Calculated properties

Compound; Space group; Method; Result
ZnCa2SbAs; P2_1/m; r2SCAN+rVV10; "one-dimensional r.m.s. amplitude of vibration of calcium atoms at 0 K 0.057 Å; one-dimensional r.m.s. amplitude of vibration of zinc atoms at 0 K 0.051 Å; one-dimensional r.m.s. amplitude of vibration of antimony atoms at 0 K 0.042 Å; one-dimensional r.m.s. amplitude of vibration of arsenic atoms at 0 K 0.045 Å"
InPtF6; P-1; r2SCAN; "one-dimensional r.m.s. amplitude of vibration of platinum atoms at 0 K 0.032 Å; one-dimensional r.m.s. amplitude of vibration of indium atoms at 0 K 0.037 Å; one-dimensional r.m.s. amplitude of vibration of fluorine atoms at 0 K 0.067 Å"
SnNiF6; R-3; r2SCAN+U; "one-dimensional r.m.s. amplitude of vibration of nickel atoms at 0 K 0.041 Å; one-dimensional r.m.s. amplitude of vibration of tin atoms at 0 K 0.034 Å; one-dimensional r.m.s. amplitude of vibration of fluorine atoms at 0 K 0.063 Å"
Ta6S; C2/c; r2SCAN; "one-dimensional r.m.s. amplitude of vibration of tantalum atoms at 0 K 0.028 Å; one-dimensional r.m.s. amplitude of vibration of sulfur atoms at 0 K 0.043 Å"
Sc2Zn2O5; R3m; r2SCAN; "one-dimensional r.m.s. amplitude of vibration of zinc atoms at 0 K 0.043 Å; one-dimensional r.m.s. amplitude of vibration of scandium atoms at 0 K 0.043 Å; one-dimensional r.m.s. amplitude of vibration of oxygen atoms at 0 K 0.055 Å"
CuBiP2Se6; R-3; r2SCAN+rVV10; "one-dimensional r.m.s. amplitude of vibration of bismuth atoms at 0 K 0.038 Å; one-dimensional r.m.s. amplitude of vibration of copper atoms at 0 K 0.058 Å; one-dimensional r.m.s. amplitude of vibration of phosphorus atoms at 0 K 0.048 Å; one-dimensional r.m.s. amplitude of vibration of selenium atoms at 0 K 0.048 Å"
WTi2O6; C2/m; r2SCAN+U; "one-dimensional r.m.s. amplitude of vibration of titanium atoms at 0 K 0.042 Å; one-dimensional r.m.s. amplitude of vibration of tungsten atoms at 0 K 0.026 Å; one-dimensional r.m.s. amplitude of vibration of oxygen atoms at 0 K 0.052 Å"
Hf3Ba2S8; C2/m; r2SCAN+rVV10; "one-dimensional r.m.s. amplitude of vibration of barium atoms at 0 K 0.041 Å; one-dimensional r.m.s. amplitude of vibration of hafnium atoms at 0 K 0.035 Å; one-dimensional r.m.s. amplitude of vibration of sulfur atoms at 0 K 0.053 Å"
Ti2Ba5N6; P-1; r2SCAN; "one-dimensional r.m.s. amplitude of vibration of barium atoms at 0 K 0.039 Å; one-dimensional r.m.s. amplitude of vibration of titanium atoms at 0 K 0.039 Å; one-dimensional r.m.s. amplitude of vibration of nitrogen atoms at 0 K 0.067 Å"
Co2Mo4C; Fd-3m; r2SCAN; "one-dimensional r.m.s. amplitude of vibration of molybdenum atoms at 0 K 0.033 Å; one-dimensional r.m.s. amplitude of vibration of cobalt atoms at 0 K 0.039 Å; one-dimensional r.m.s. amplitude of vibration of carbon atoms at 0 K 0.051 Å"
CoMg3Cl8; R-3m; r2SCAN+U+rVV10; "one-dimensional r.m.s. amplitude of vibration of magnesium atoms at 0 K 0.061 Å; one-dimensional r.m.s. amplitude of vibration of cobalt atoms at 0 K 0.050 Å; one-dimensional r.m.s. amplitude of vibration of chlorine atoms at 0 K 0.056 Å"
HfHo2S5; Pnma; r2SCAN; "one-dimensional r.m.s. amplitude of vibration of holmium atoms at 0 K 0.034 Å; one-dimensional r.m.s. amplitude of vibration of hafnium atoms at 0 K 0.031 Å; one-dimensional r.m.s. amplitude of vibration of sulfur atoms at 0 K 0.048 Å"
ZnScCrO4; Imma; r2SCAN+U; "one-dimensional r.m.s. amplitude of vibration of zinc atoms at 0 K 0.041 Å; one-dimensional r.m.s. amplitude of vibration of scandium atoms at 0 K 0.040 Å; one-dimensional r.m.s. amplitude of vibration of chromium atoms at 0 K 0.036 Å; one-dimensional r.m.s. amplitude of vibration of oxygen atoms at 0 K 0.051 Å"
Ca2PI; R-3m; r2SCAN+rVV10; "one-dimensional r.m.s. amplitude of vibration of calcium atoms at 0 K 0.053 Å; one-dimensional r.m.s. amplitude of vibration of phosphorus atoms at 0 K 0.053 Å; one-dimensional r.m.s. amplitude of vibration of iodine atoms at 0 K 0.045 Å"
BeCdS2; P-4m2; r2SCAN; "one-dimensional r.m.s. amplitude of vibration of cadmium atoms at 0 K 0.043 Å; one-dimensional r.m.s. amplitude of vibration of beryllium atoms at 0 K 0.071 Å; one-dimensional r.m.s. amplitude of vibration of sulfur atoms at 0 K 0.050 Å"
Sr3InB3O9; R-3; r2SCAN; "one-dimensional r.m.s. amplitude of vibration of strontium atoms at 0 K 0.041 Å; one-dimensional r.m.s. amplitude of vibration of indium atoms at 0 K 0.033 Å; one-dimensional r.m.s. amplitude of vibration of boron atoms at 0 K 0.052 Å; one-dimensional r.m.s. amplitude of vibration of oxygen atoms at 0 K 0.059 Å"
BiCa2Ba2AsO; I4mm; r2SCAN+rVV10; "one-dimensional r.m.s. amplitude of vibration of barium atoms at 0 K 0.041 Å; one-dimensional r.m.s. amplitude of vibration of calcium atoms at 0 K 0.051 Å; one-dimensional r.m.s. amplitude of vibration of bismuth atoms at 0 K 0.034 Å; one-dimensional r.m.s. amplitude of vibration of arsenic atoms at 0 K 0.046 Å; one-dimensional r.m.s. amplitude of vibration of oxygen atoms at 0 K 0.064 Å"
PdCaTeO6; P-31c; r2SCAN; "one-dimensional r.m.s. amplitude of vibration of calcium atoms at 0 K 0.048 Å; one-dimensional r.m.s. amplitude of vibration of palladium atoms at 0 K 0.030 Å; one-dimensional r.m.s. amplitude of vibration of tellurium atoms at 0 K 0.029 Å; one-dimensional r.m.s. amplitude of vibration of oxygen atoms at 0 K 0.054 Å"
BaIn2P2; P21/m; r2SCAN+rVV10; "one-dimensional r.m.s. amplitude of vibration of barium atoms at 0 K 0.041 Å; one-dimensional r.m.s. amplitude of vibration of indium atoms at 0 K 0.040 Å; one-dimensional r.m.s. amplitude of vibration of phosphorus atoms at 0 K 0.052 Å"
AuMnO3; P2_1/m; r2SCAN+U; "one-dimensional r.m.s. amplitude of vibration of manganese atoms at 0 K 0.038 Å; one-dimensional r.m.s. amplitude of vibration of gold atoms at 0 K 0.028 Å; one-dimensional r.m.s. amplitude of vibration of oxygen atoms at 0 K 0.055 Å"
Al3Mn4; C2/m; r2SCAN; "one-dimensional r.m.s. amplitude of vibration of manganese atoms at 0 K 0.044 Å; one-dimensional r.m.s. amplitude of vibration of aluminum atoms at 0 K 0.052 Å"
NiCo3Si8; Pm-3m; r2SCAN; "one-dimensional r.m.s. amplitude of vibration of cobalt atoms at 0 K 0.037 Å; one-dimensional r.m.s. amplitude of vibration of nickel atoms at 0 K 0.038 Å; one-dimensional r.m.s. amplitude of vibration of silicon atoms at 0 K 0.046 Å"
NaAl(CO3)(OH)2; Imma; r2SCAN; "one-dimensional r.m.s. amplitude of vibration of sodium atoms at 0 K 0.070 Å; one-dimensional r.m.s. amplitude of vibration of aluminum atoms at 0 K 0.047 Å; one-dimensional r.m.s. amplitude of vibration of hydrogen atoms at 0 K 0.125 Å; one-dimensional r.m.s. amplitude of vibration of carbon atoms at 0 K 0.052 Å; one-dimensional r.m.s. amplitude of vibration of oxygen atoms at 0 K 0.059 Å"
AgNaCs2F6; Fm-3m; r2SCAN; "one-dimensional r.m.s. amplitude of vibration of cesium atoms at 0 K 0.044 Å; one-dimensional r.m.s. amplitude of vibration of sodium atoms at 0 K 0.066 Å; one-dimensional r.m.s. amplitude of vibration of silver atoms at 0 K 0.037 Å; one-dimensional r.m.s. amplitude of vibration of fluorine atoms at 0 K 0.070 Å"